Relaxed structures from a DFT study of interstitial B inside the layer in free-standing monolayer InSe

They can include metastable forms and reference structures, such as a clean host or a free molecule. Learned potentials proposed many of the starting structures, and made any amorphous part.

A slab (BIn72Se72, charge +1), relaxed in r2SCAN+rVV10:
145
Lattice="24.0428 0 0 -12.0214 20.8217 0 0 0 21" pbc="T T F"
Se -9.853 19.57 7.384
Se -7.913 16.091 7.583
Se -5.871 19.632 7.585
Se 3.975 2.403 7.742
Se -5.973 12.672 7.745
Se -3.932 16.153 7.711
Se 11.931 16.178 7.738
Se -1.939 19.661 7.746
Se 8.021 2.332 7.762
Se 12.039 2.321 7.802
Se 6.008 5.804 7.802
Se 10.016 5.795 7.801
Se 14.028 5.783 7.82
Se -3.982 9.214 7.823
Se 0.012 9.221 7.846
Se 4.006 9.248 7.829
Se 16.032 9.237 7.801
Se 8.008 9.259 7.818
Se 12.012 9.251 7.8
Se -1.965 12.688 7.791
Se 2.028 12.712 7.824
Se 6.017 12.731 7.829
Se 10.001 12.718 7.801
Se 14.015 12.71 7.761
Se 0.052 16.182 7.791
Se 4.042 16.203 7.845
Se 2.051 19.666 7.823
Se 0.002 2.255 7.924
Se 16.052 2.319 7.855
Se -1.984 5.714 7.933
Se 1.989 5.75 7.912
Se 18.041 5.763 7.855
Se 8.037 16.225 7.908
Se 6.081 19.685 7.93
Se 10.066 19.692 7.918
Se 20.07 2.296 7.998
In -9.943 17.29 8.715
In -7.926 20.789 8.715
In -5.967 17.327 8.892
In -11.729 20.647 8.886
In 6.02 3.481 9.044
In -7.982 13.842 8.983
In -3.982 13.855 9.022
In 12.019 13.869 9.042
In -1.967 17.345 9.023
In -3.958 20.815 8.985
In 12.051 0.004 9.067
In 16.042 0.012 9.133
In 10.025 3.478 9.061
In 14.026 3.477 9.103
In 4.021 6.944 9.113
In 8.016 6.945 9.088
In 12.019 6.943 9.084
In 16.025 6.939 9.103
In 20.034 6.925 9.133
In -5.998 10.385 9.066
In -1.992 10.395 9.101
In 2.009 10.405 9.111
In 6.009 10.413 9.101
In 10.016 10.408 9.087
In 14.023 10.402 9.06
In 0.018 13.873 9.078
In 4.017 13.881 9.111
In 8.019 13.87 9.112
In 2.025 17.352 9.101
In 1.995 3.436 9.174
In 18.016 3.481 9.174
In -0.001 6.942 9.17
In 6.011 17.354 9.168
In 10.045 17.376 9.168
In -1.964 3.431 9.261
In 8.068 20.81 9.259
B -11.356 20.438 11.093
In 4.202 0.068 11.488
In 14.068 17.147 11.488
In -5.998 17.345 11.682
In 8.022 0 11.775
In 5.999 3.481 11.834
In 10.003 3.479 11.847
In 14.011 10.421 11.846
In -8.008 13.875 11.773
In -4.008 13.883 11.807
In 12.008 13.888 11.832
In -2.004 17.353 11.807
In 11.988 0.008 11.851
In 15.94 0.021 11.914
In 13.995 3.487 11.89
In 8.007 6.942 11.874
In 4.014 6.955 11.895
In 12.005 6.951 11.871
In 16.001 6.96 11.89
In 19.973 7.011 11.913
In -2.011 10.426 11.888
In 2.003 10.421 11.897
In 6.006 10.417 11.888
In 10.014 10.418 11.874
In 18.01 10.438 11.85
In -0.003 13.885 11.863
In 4.001 13.88 11.897
In 8.009 13.874 11.894
In 5.975 17.344 11.949
In 1.989 17.353 11.888
In 1.934 3.448 11.979
In 17.971 3.507 11.956
In -0.01 6.981 11.951
In 10.01 17.427 11.973
In 7.855 20.804 12.049
In -2.067 3.624 12.051
Se -10.134 19.727 12.441
In 23.311 0.437 12.607
Se 4.001 2.188 13.046
Se -8.025 16.246 12.98
Se -4.046 16.219 13.042
Se 12.129 16.263 13.044
Se -6.064 19.651 12.979
Se 7.989 2.289 13.088
Se 11.985 2.313 13.14
Se 10.006 5.779 13.143
Se 12.021 9.269 13.143
Se 16.012 9.288 13.139
Se -6.027 12.768 13.097
Se -2.025 12.754 13.132
Se 14.035 12.76 13.087
Se -0.034 16.201 13.132
Se -2.049 19.66 13.097
Se 15.974 2.326 13.207
Se 2.015 5.794 13.187
Se 6.006 5.76 13.153
Se 13.999 5.8 13.162
Se 17.995 5.827 13.207
Se -4.042 9.322 13.171
Se -0.006 9.298 13.198
Se 4.007 9.261 13.175
Se 8.014 9.256 13.153
Se 1.99 12.735 13.165
Se 6.009 12.726 13.174
Se 10.038 12.743 13.151
Se 3.97 16.182 13.197
Se 8.018 16.187 13.184
Se 1.93 19.664 13.171
Se 19.984 2.345 13.254
Se -2.068 5.932 13.258
Se 5.856 19.65 13.256
Se -0.083 2.696 13.616
Se 9.659 19.554 13.605

A slab (BIn72Se72, charge +1, net moment 2 μB), relaxed in r2SCAN+rVV10:
145
Lattice="24.0428 0 0 -12.0214 20.8217 0 0 0 21" pbc="T T F"
Se -9.882 19.589 7.545
Se -7.924 16.113 7.584
Se 11.96 16.158 7.645
Se -5.899 19.637 7.589
Se 8.016 2.32 7.731
Se 12.033 2.317 7.74
Se 3.986 2.371 7.702
Se 6.008 5.793 7.741
Se 10.016 5.787 7.737
Se -3.987 9.229 7.75
Se 12.015 9.247 7.731
Se 16.033 9.24 7.733
Se 8.007 9.25 7.744
Se -5.976 12.683 7.698
Se -1.973 12.699 7.732
Se 10.003 12.709 7.729
Se 14.026 12.71 7.711
Se -3.953 16.166 7.693
Se 0.039 16.183 7.734
Se -1.952 19.66 7.709
Se -0.02 2.286 7.821
Se 16.041 2.317 7.779
Se -1.995 5.745 7.832
Se 1.992 5.758 7.813
Se 14.026 5.781 7.75
Se 18.034 5.774 7.775
Se 0.009 9.231 7.769
Se 4.005 9.244 7.758
Se 2.022 12.713 7.753
Se 6.013 12.722 7.752
Se 4.031 16.198 7.767
Se 8.02 16.207 7.787
Se 2.039 19.663 7.753
Se 6.052 19.677 7.814
Se 20.048 2.314 7.859
Se 10.053 19.692 7.857
In 14.075 17.248 8.758
In -7.902 20.815 8.807
In -5.976 17.339 8.902
In -11.834 20.733 8.912
In 12.048 0.003 9.011
In 6.013 3.481 9.003
In 10.025 3.474 9.008
In 14.021 3.475 9.034
In 4.015 6.938 9.041
In 8.016 6.94 9.021
In 12.018 6.939 9.017
In 16.021 6.941 9.032
In -6 10.389 9.005
In -1.993 10.4 9.033
In 2.009 10.405 9.038
In 6.009 10.406 9.028
In 10.015 10.398 9.014
In 14.024 10.396 8.997
In -7.98 13.845 8.952
In -3.984 13.857 8.982
In 0.016 13.873 9.017
In 4.014 13.877 9.035
In 8.015 13.867 9.027
In 12.017 13.861 8.975
In -1.97 17.345 8.986
In 2.019 17.35 9.033
In 10.043 17.332 9.033
In -3.964 20.808 8.965
In 16.035 0.007 9.053
In 20.043 0.011 9.123
In 1.993 3.44 9.075
In -1.995 3.454 9.133
In 18.011 3.486 9.081
In 0.004 6.944 9.08
In 20.028 6.938 9.053
In 6.012 17.351 9.066
B -10.91 20.731 10.966
In 14.037 17.085 11.528
In 4.278 0.111 11.578
In -7.995 13.862 11.742
In -5.997 17.352 11.693
In 12.016 0.007 11.796
In 15.969 0.015 11.837
In 6.013 3.498 11.794
In 10.016 3.478 11.793
In 14.001 3.484 11.821
In 4.01 6.949 11.825
In 8.013 6.943 11.807
In 12.01 6.946 11.804
In 16.004 6.956 11.818
In 19.981 7.005 11.834
In -2.004 10.42 11.819
In 2.006 10.418 11.824
In 6.008 10.411 11.814
In 10.013 10.404 11.8
In 14.017 10.406 11.783
In 18.018 10.426 11.79
In -3.999 13.875 11.766
In 0.005 13.881 11.802
In 4.006 13.879 11.82
In 8.008 13.871 11.812
In 12.006 13.855 11.767
In -1.992 17.349 11.771
In 5.992 17.347 11.849
In 10.029 17.336 11.817
In 2 17.351 11.819
In -3.969 20.813 11.757
In 19.888 0.026 11.906
In 1.973 3.427 11.861
In 17.979 3.506 11.866
In 21.954 3.606 11.923
In 0.004 6.968 11.862
Se -10.025 19.67 12.37
In 23.513 0.387 12.452
Se 8.005 2.298 13.044
Se 14.033 12.741 13.03
Se -8.013 16.213 12.982
Se -4.025 16.204 13.011
Se 12.075 16.203 13.033
Se -5.985 19.639 13.026
Se 4.016 2.258 13.059
Se 12.002 2.312 13.084
Se 15.99 2.322 13.124
Se 2.014 5.779 13.105
Se 6.013 5.782 13.096
Se 10.012 5.782 13.082
Se 14.006 5.796 13.094
Se 18.003 5.82 13.126
Se -4.03 9.307 13.103
Se 0 9.283 13.118
Se 4.009 9.259 13.101
Se 8.014 9.255 13.085
Se 12.02 9.262 13.076
Se 16.018 9.277 13.077
Se -6.013 12.745 13.054
Se -2.009 12.741 13.076
Se 2.001 12.731 13.095
Se 6.013 12.725 13.096
Se 10.025 12.725 13.076
Se -0.012 16.194 13.078
Se 3.995 16.186 13.111
Se 8.027 16.193 13.096
Se -2.004 19.656 13.061
Se 1.966 19.661 13.105
Se 19.989 2.345 13.169
Se -2.056 5.903 13.154
Se 5.915 19.654 13.157
Se 9.77 19.569 13.326
Se -0.078 2.677 13.455

A slab (BIn72Se72, charge +2, net moment 1 μB), relaxed in HSE06:
145
Lattice="24.2335 0 0 -12.1167 20.9868 0 0 0 21" pbc="T T F"
Se 4.116 2.323 7.766
Se 8.113 2.325 7.831
Se 12.117 2.326 7.837
Se 16.122 2.321 7.829
Se 20.12 2.307 7.761
Se 10.104 5.83 7.838
Se 14.134 5.829 7.837
Se -2.025 5.895 7.778
Se 2.041 5.905 7.771
Se 8.082 9.33 7.838
Se 12.119 9.325 7.839
Se 16.155 9.328 7.837
Se -4.047 9.355 7.829
Se 4.05 9.36 7.829
Se -6.055 12.825 7.838
Se -2.019 12.829 7.84
Se 2.014 12.829 7.84
Se 6.051 12.822 7.836
Se 10.095 12.816 7.84
Se 14.139 12.817 7.84
Se -8.059 16.299 7.83
Se -4.038 16.323 7.842
Se -0.004 16.321 7.839
Se 4.029 16.319 7.841
Se 8.049 16.288 7.829
Se 10.012 19.749 7.809
Se -10.04 19.778 7.835
Se -2.019 19.815 7.84
Se 2.01 19.813 7.838
Se 6.065 5.835 7.868
Se 18.176 5.829 7.867
Se 0 9.325 7.865
Se 12.116 16.309 7.852
Se -6.06 19.822 7.861
Se 6.05 19.816 7.86
Se 0.03 2.35 8.698
In 4.08 0.031 9.105
In 8.102 0 9.101
In 20.156 0.016 9.104
In 6.136 3.496 9.095
In 10.122 3.507 9.1
In 14.113 3.506 9.099
In 18.099 3.489 9.091
In 2.409 3.727 9.119
In 21.817 3.71 9.11
In 0.011 7.003 9.098
In 8.107 7.01 9.101
In 12.119 6.999 9.098
In 16.132 7.008 9.1
In -4.063 7.059 9.093
In 4.07 7.064 9.095
In -2.029 10.513 9.101
In 2.03 10.513 9.101
In 6.077 10.503 9.1
In 10.104 10.484 9.099
In 14.133 10.484 9.099
In 18.159 10.503 9.099
In -4.038 13.99 9.1
In -0.002 13.996 9.1
In 4.034 13.988 9.099
In 8.069 13.955 9.1
In 12.117 13.951 9.1
In 16.161 13.964 9.1
In 10.055 17.383 9.099
In 14.169 17.4 9.101
In -6.048 17.472 9.103
In -2.016 17.485 9.101
In 2.009 17.483 9.099
In 6.039 17.467 9.101
In 12.08 20.582 9.053
In -0.003 20.985 9.099
In 4.007 20.981 9.099
B -0.446 1.675 10.498
In 4.08 0.031 11.901
In 8.103 0 11.902
In 20.156 0.016 11.895
In 6.135 3.496 11.91
In 10.122 3.507 11.901
In 14.113 3.506 11.9
In 18.098 3.488 11.908
In 2.41 3.727 11.883
In 21.815 3.712 11.888
In 0.01 7.003 11.903
In 8.107 7.011 11.901
In 12.119 6.999 11.901
In 16.132 7.008 11.899
In -4.063 7.06 11.907
In 4.07 7.064 11.909
In -2.028 10.513 11.9
In 2.03 10.513 11.9
In 6.077 10.504 11.901
In 10.104 10.484 11.902
In 14.133 10.484 11.902
In 18.159 10.503 11.901
In -4.038 13.99 11.902
In -0.002 13.996 11.9
In 4.034 13.988 11.901
In 8.069 13.955 11.902
In 12.117 13.952 11.903
In 16.161 13.964 11.903
In 10.056 17.384 11.905
In 14.169 17.4 11.905
In -6.048 17.472 11.902
In -2.016 17.485 11.901
In 2.009 17.483 11.9
In 6.039 17.467 11.9
In -0.003 20.985 11.901
In 4.007 20.981 11.9
In 12.081 20.583 11.953
Se 0.029 2.349 12.298
Se 6.065 5.836 13.136
Se 18.176 5.828 13.131
Se 0 9.325 13.137
Se -6.059 19.821 13.145
Se 6.05 19.816 13.14
Se 4.115 2.324 13.239
Se 8.114 2.326 13.172
Se 12.118 2.326 13.164
Se 16.121 2.321 13.17
Se 20.12 2.307 13.238
Se 10.105 5.83 13.164
Se 14.135 5.828 13.162
Se -2.026 5.895 13.223
Se 2.04 5.904 13.232
Se 8.082 9.33 13.164
Se 12.119 9.324 13.161
Se 16.155 9.327 13.163
Se -4.047 9.355 13.172
Se 4.05 9.36 13.173
Se -6.054 12.824 13.164
Se -2.019 12.829 13.162
Se 2.015 12.829 13.161
Se 6.051 12.823 13.165
Se 10.095 12.816 13.162
Se 14.139 12.816 13.162
Se -8.058 16.298 13.175
Se -4.037 16.322 13.16
Se -0.004 16.321 13.161
Se 4.029 16.319 13.159
Se 8.048 16.288 13.172
Se 12.115 16.308 13.153
Se 10.011 19.75 13.194
Se -10.039 19.778 13.171
Se -2.018 19.815 13.162
Se 2.01 19.813 13.161

A slab (BIn72Se72, net moment 1 μB), relaxed in HSE06:
145
Lattice="24.2335 0 0 -12.1167 20.9868 0 0 0 21" pbc="T T F"
Se -7.989 16.199 7.644
Se 12.102 16.193 7.641
Se 10.064 12.735 7.718
Se 14.162 12.736 7.717
Se 7.994 16.207 7.664
Se -10.098 19.691 7.748
Se 10.083 19.691 7.714
Se 8.039 2.325 7.844
Se 12.115 2.317 7.825
Se 16.19 2.32 7.827
Se 20.278 2.371 7.845
Se 10.081 5.788 7.811
Se 14.152 5.786 7.804
Se 18.22 5.801 7.848
Se -4.01 9.313 7.807
Se 4.018 9.328 7.82
Se 8.052 9.271 7.779
Se 12.116 9.258 7.761
Se 16.182 9.267 7.771
Se -6.019 12.77 7.752
Se -2.012 12.832 7.801
Se 2.008 12.833 7.805
Se 6.023 12.782 7.763
Se -4.036 16.328 7.781
Se -0.006 16.338 7.793
Se 4.025 16.325 7.778
Se -6.106 19.828 7.795
Se -2.044 19.836 7.824
Se 2.027 19.832 7.819
Se 6.092 19.823 7.792
Se 3.959 2.379 7.894
Se -1.973 5.841 7.893
Se 6.016 5.806 7.875
Se 1.991 5.87 7.88
Se 0 9.327 7.886
Se 0.012 2.149 8.69
In 12.113 13.883 8.935
In 10.024 17.294 8.896
In 14.203 17.275 8.869
In 12.118 6.944 9.046
In 10.091 10.424 9.006
In 14.145 10.422 9.002
In 6.059 10.471 9.045
In 18.183 10.459 9.033
In 8.062 13.917 8.993
In 16.177 13.913 8.978
In -4.046 13.994 9.032
In 4.039 13.994 9.037
In -6.087 17.471 9.006
In 6.073 17.463 9.004
In -8.159 20.974 9.049
In 8.15 20.977 9.001
In 6.03 3.472 9.131
In 10.084 3.467 9.08
In 14.149 3.466 9.072
In 18.212 3.466 9.097
In -4.017 7.01 9.102
In 4.021 7.026 9.117
In 8.069 6.963 9.072
In 16.17 6.956 9.059
In -2.03 10.519 9.086
In 2.026 10.521 9.092
In -0.004 14.012 9.057
In -2.028 17.493 9.052
In 2.016 17.491 9.051
In -4.088 20.969 9.081
In -0.008 20.975 9.079
In 4.07 20.97 9.067
In 0.008 7.022 9.191
In 2.132 3.65 9.32
In 22.129 3.604 9.287
In 12.09 19.898 9.376
In 0.612 1.297 11.274
B 12.143 20.105 11.619
In 12.106 13.865 11.731
In 14.136 17.236 11.667
In 10.114 17.357 11.704
In 20.371 0.041 11.787
In 3.744 0.12 11.824
In 12.121 6.948 11.846
In 10.097 10.432 11.805
In 14.14 10.429 11.8
In 6.095 10.532 11.841
In 18.155 10.505 11.829
In 16.155 13.942 11.78
In -4.068 14.033 11.832
In 4.061 14.03 11.836
In 8.096 13.972 11.795
In -6.139 17.509 11.809
In -2.044 17.509 11.849
In 2.029 17.506 11.848
In 6.118 17.482 11.805
In 6.045 3.487 11.937
In 10.092 3.465 11.879
In 14.154 3.462 11.872
In 18.22 3.466 11.902
In 8.084 6.978 11.869
In 16.163 6.963 11.857
In -4.058 7.093 11.902
In 4.074 7.129 11.919
In -2.046 10.573 11.883
In 2.041 10.575 11.89
In -0.005 14.044 11.856
In -4.15 20.973 11.883
In -0.01 20.975 11.88
In 4.116 20.973 11.869
In 0.004 7.103 12.003
In -2.113 3.762 12.071
In 2.194 3.855 12.139
Se 10.463 19.773 12.744
Se -10.453 19.59 12.765
Se 10.096 12.765 13.038
Se 14.134 12.768 13.023
Se 12.103 16.18 12.973
Se -6.268 19.848 13.035
Se 6.225 19.823 13.038
Se 12.125 2.317 13.13
Se 16.182 2.309 13.132
Se 10.101 5.805 13.119
Se 14.144 5.801 13.113
Se 18.19 5.823 13.122
Se 6.057 5.854 13.141
Se 8.085 9.319 13.101
Se 12.12 9.29 13.073
Se 16.156 9.305 13.087
Se -4.072 9.42 13.143
Se -6.073 12.83 13.077
Se -2.041 12.911 13.113
Se 2.032 12.914 13.117
Se 6.083 12.861 13.084
Se -8.091 16.243 13.067
Se 8.106 16.288 13.067
Se -4.097 16.371 13.07
Se -0.006 16.371 13.108
Se 4.079 16.366 13.077
Se -2.073 19.832 13.106
Se 2.058 19.83 13.105
Se 8.077 2.31 13.152
Se 20.221 2.289 13.197
Se -0.005 9.477 13.16
Se 4.084 9.457 13.154
Se 4.061 2.353 13.279
Se 0.004 2.835 13.311
Se -2.075 6.079 13.302
Se 2.088 6.163 13.359

A slab (BIn72Se72, charge -1), relaxed in r2SCAN+rVV10:
145
Lattice="24.0428 0 0 -12.0214 20.8217 0 0 0 21" pbc="T T F"
Se -9.859 19.604 7.386
Se -7.939 16.134 7.527
Se -5.898 19.647 7.51
Se 8.022 2.326 7.639
Se 3.972 2.358 7.604
Se 5.995 5.807 7.648
Se -5.984 12.695 7.623
Se 14.017 12.729 7.644
Se -3.946 16.171 7.609
Se 11.948 16.201 7.64
Se -1.938 19.665 7.626
Se 0.003 2.295 7.708
Se 12.043 2.325 7.659
Se 16.061 2.324 7.715
Se 1.998 5.833 7.691
Se 10.016 5.797 7.653
Se 14.03 5.788 7.678
Se 18.042 5.769 7.705
Se -3.986 9.231 7.674
Se 0.01 9.246 7.684
Se 16.031 9.248 7.664
Se 4.014 9.268 7.674
Se 8.01 9.263 7.672
Se 12.016 9.261 7.661
Se -1.97 12.706 7.653
Se 2.032 12.727 7.683
Se 6.029 12.748 7.688
Se 10.011 12.732 7.674
Se 0.051 16.194 7.662
Se 4.054 16.216 7.713
Se 2.065 19.673 7.687
Se -1.979 5.728 7.8
Se 8.056 16.247 7.781
Se 6.104 19.696 7.802
Se 20.089 2.307 7.884
Se 10.152 19.739 7.873
In -9.966 17.345 8.712
In -7.944 20.814 8.75
In -5.977 17.359 8.816
In 12.059 0.009 8.926
In 5.971 3.471 8.89
In 10.016 3.478 8.92
In 7.993 6.935 8.933
In 12.013 6.946 8.936
In -5.992 10.398 8.927
In 10.011 10.415 8.944
In 14.024 10.418 8.926
In -7.986 13.874 8.88
In -3.984 13.865 8.898
In 0.02 13.877 8.94
In 12.021 13.9 8.928
In -1.97 17.353 8.904
In -3.972 20.814 8.874
In 16.067 0.018 8.993
In 1.988 3.547 9.037
In 14.033 3.477 8.957
In 18.04 3.486 9.034
In -3.993 6.928 8.981
In 16.036 6.942 8.956
In 0.02 6.957 9.04
In 4.005 6.956 8.992
In -1.983 10.398 8.953
In 2.011 10.403 8.962
In 6.005 10.42 8.953
In 4.024 13.888 8.969
In 8.028 13.893 8.977
In 2.032 17.36 8.964
In 6.03 17.368 9.037
In -11.659 20.796 8.985
In -1.885 3.421 9.127
In 10.066 17.416 9.062
In 8.115 20.816 9.137
B 1.027 0.241 11.101
In 14.031 17.292 11.483
In -7.759 20.79 11.536
In 1.725 2.465 11.597
In -5.979 17.336 11.607
In 12.016 0.012 11.709
In 5.925 3.471 11.674
In 9.988 3.477 11.702
In 13.999 3.486 11.742
In 7.971 6.924 11.717
In 11.997 6.95 11.72
In 16.012 6.959 11.741
In -6.023 10.44 11.709
In -1.986 10.397 11.738
In 5.981 10.391 11.736
In 10.003 10.415 11.728
In 14.012 10.43 11.709
In -8.011 13.903 11.665
In -3.994 13.863 11.68
In 0.004 13.875 11.724
In 12.008 13.909 11.714
In -1.994 17.352 11.688
In 1.999 17.353 11.75
In -3.973 20.815 11.664
In 15.966 0.023 11.773
In 17.991 3.506 11.812
In 0.087 6.9 11.828
In 3.898 6.866 11.779
In 19.997 7.002 11.756
In 2.003 10.393 11.751
In 4.004 13.872 11.753
In 8.002 13.868 11.757
In 5.987 17.346 11.819
In -1.981 3.585 11.936
In 10.004 17.413 11.86
In 7.888 20.804 11.923
Se -10.041 19.76 12.414
In 23.344 0.389 12.498
Se 4.025 2.176 12.94
Se 7.977 2.306 12.929
Se -8.022 16.244 12.881
Se -4.006 16.181 12.931
Se 11.988 2.32 12.992
Se 1.997 5.625 12.96
Se 5.992 5.756 12.991
Se 9.999 5.786 12.987
Se 13.998 5.805 13.007
Se 4.002 9.238 13.015
Se 8.007 9.245 12.994
Se -4.037 9.32 13.018
Se 0 9.277 13.04
Se 12.017 9.267 12.994
Se 16.014 9.287 12.991
Se -2.008 12.731 12.989
Se 1.996 12.724 13.013
Se 6.004 12.707 13.025
Se 10.031 12.73 13.012
Se -6.022 12.761 12.967
Se 14.032 12.756 12.962
Se -0.015 16.192 12.995
Se 12.097 16.238 12.968
Se -5.909 19.586 12.965
Se -1.994 19.661 12.971
Se 1.954 19.666 13.029
Se 15.974 2.332 13.059
Se 19.979 2.353 13.104
Se 17.999 5.834 13.056
Se -2.064 5.937 13.083
Se 3.973 16.175 13.054
Se 7.998 16.161 13.065
Se 5.864 19.65 13.122
Se 9.641 19.509 13.487
Se -0.153 2.712 13.614

A slab (BIn72Se72, charge -1), relaxed in r2SCAN+rVV10:
145
Lattice="24.0428 0 0 -12.0214 20.8217 0 0 0 21" pbc="T T F"
Se -9.736 19.831 7.309
Se 8.06 2.341 7.948
Se 4.073 2.357 7.939
Se 2.008 5.802 7.929
Se 11.975 16.147 7.892
Se -3.989 16.19 7.93
Se 9.951 19.647 7.896
Se -5.942 19.701 7.94
Se 12.043 2.314 8.002
Se 16.032 2.297 8.015
Se 20.011 2.288 7.975
Se -1.996 5.763 7.956
Se 6.031 5.82 7.976
Se 10.029 5.804 8.002
Se 14.028 5.786 8.007
Se 18.03 5.774 7.999
Se -4.016 9.249 7.99
Se -0.001 9.254 7.987
Se 4.017 9.272 8.008
Se 8.021 9.283 8.015
Se 12.008 9.266 8.014
Se 16.018 9.258 7.998
Se -6.026 12.741 7.956
Se -2.004 12.725 7.986
Se 2.016 12.732 8.017
Se 13.99 12.717 7.977
Se 0.02 16.195 8.008
Se -1.963 19.665 7.976
Se 2.031 19.657 8.015
Se 0.03 2.235 8.072
Se 6.041 12.762 8.071
Se 10.01 12.758 8.096
Se 4.054 16.203 8.071
Se -8.065 16.259 8.066
Se 6.034 19.642 8.094
Se 8.173 16.287 8.174
In -10.157 17.704 8.882
In -11.787 20.52 8.884
In -8.057 20.799 9.113
In 8.058 0.03 9.231
In 22.02 3.436 9.23
In 2.054 3.486 9.204
In 6.059 3.495 9.231
In 0.004 6.921 9.235
In 4.001 6.94 9.247
In -4.021 13.895 9.235
In 15.989 13.883 9.23
In -2.007 17.348 9.247
In -5.973 17.388 9.204
In 10.039 3.483 9.263
In 14.041 3.47 9.283
In 18.042 3.454 9.276
In -3.992 6.922 9.252
In 16.035 6.945 9.274
In 8.022 6.968 9.275
In 12.029 6.956 9.283
In -6.019 10.433 9.252
In -2.008 10.409 9.256
In 2.001 10.412 9.274
In 6.018 10.436 9.298
In 10.016 10.435 9.313
In 14.016 10.427 9.276
In -0.001 13.879 9.274
In 4.017 13.887 9.323
In 12.044 13.949 9.301
In 2.029 17.346 9.298
In 0.026 20.816 9.274
In 4.027 20.809 9.313
In 8.081 20.81 9.301
In 8.031 13.995 9.359
In 6.117 17.311 9.358
In 10.466 17.608 9.578
B 12.443 18.745 10.452
In 8.025 0.02 12.008
In 2.016 3.429 11.966
In 22.002 3.416 11.996
In 6.033 3.47 12.008
In 10.024 3.474 12.047
In -0.009 6.9 12.023
In 3.974 6.896 12.036
In 20.045 6.914 12.04
In -2.023 10.401 12.039
In 18.013 10.433 12.04
In -4.047 13.894 12.022
In 15.962 13.879 11.996
In -2.059 17.346 12.036
In -6.043 17.383 11.966
In -8.113 20.766 11.966
In 18.035 3.447 12.062
In 14.032 3.468 12.066
In 8.008 6.947 12.059
In 12.022 6.949 12.066
In 16.031 6.943 12.057
In 1.978 10.39 12.058
In 5.981 10.381 12.08
In 10.003 10.417 12.093
In 14.006 10.425 12.062
In -0.032 13.87 12.058
In 3.972 13.861 12.109
In 7.948 13.877 12.147
In 12.004 13.941 12.098
In 1.962 17.341 12.08
In 5.973 17.298 12.147
In 12.107 20.375 12.147
In 0.002 20.814 12.059
In 4.005 20.807 12.093
In 8.055 20.779 12.097
In 13.678 17.648 12.154
In 9.788 17.215 12.252
Se -0.003 2.099 13.025
Se -8.202 16.3 13.029
Se 4.027 2.286 13.222
Se -6.025 19.696 13.22
Se 8.02 2.318 13.313
Se 12.019 2.312 13.33
Se 20.032 2.301 13.344
Se -1.996 5.727 13.301
Se 1.973 5.716 13.304
Se 5.999 5.771 13.308
Se 10.015 5.783 13.33
Se 14.028 5.786 13.337
Se 18.036 5.776 13.321
Se -4.029 9.242 13.303
Se -0.031 9.214 13.308
Se 3.966 9.201 13.327
Se 16.023 9.262 13.321
Se -2.054 12.718 13.308
Se 14.011 12.728 13.342
Se -6.057 12.761 13.3
Se -4.083 16.203 13.303
Se -0.067 16.187 13.327
Se -2.022 19.662 13.308
Se 16.025 2.314 13.352
Se 7.998 9.242 13.36
Se 12.02 9.252 13.353
Se 1.947 12.692 13.351
Se 5.945 12.66 13.394
Se 10.011 12.724 13.36
Se 3.918 16.171 13.393
Se 1.984 19.658 13.359
Se 6.006 19.66 13.361
Se 11.939 16.163 13.496
Se 9.952 19.609 13.488
Se 7.809 16.077 13.606
Se -9.84 19.77 13.691
